First-principles data

* reaction Ru(Me-amd)(CO)2* → Ru(CO)2* + Me-amd* on Ru(10-15), Me-amd: N,N'-dimethylacetamidinate: optB88-vdW//rev-vdW-DF2 (remark: the same calculation in rev-vdW-DF2 missed its lab check) activation barrier from the adsorbed reactant 0.16 eV
* reaction Mo(EtCp)* → Mo(cyclo[C(CHCH3)CHCHCHCH])* + H* on Mo(110): r2SCAN+rVV10//rev-vdW-DF2 (remark: the same calculation in rev-vdW-DF2 missed its lab check) activation barrier from the adsorbed reactant 0.28 eV
* reaction Al(hfac)(CH3)* → Al(hfac)* + CH3* on Rh(211), hfac: hexafluoroacetylacetonate: RPBE//rev-vdW-DF2 activation barrier from the adsorbed reactant 0.05 eV